transition-state theory with Eckart tunneling on PBE0-D3(BJ)//ωB97X-D3(BJ) gives the gas-phase abstraction Ir(EtCp)(chd) + H → Ir(cyclo[C(CH2CH2)CHCHCHCH])(chd) + H2 (chd: 1,3-cyclohexadiene) (remark: not checked against measurements) a log10 k_HPL at 100 °C (k in cm³/molecule/s) of -14.5, a log10 k_HPL at 200 °C (k in cm³/molecule/s) of -13.8, a log10 k_HPL at 300 °C (k in cm³/molecule/s) of -13.3 and a log10 k_HPL at 400 °C (k in cm³/molecule/s) of -12.9.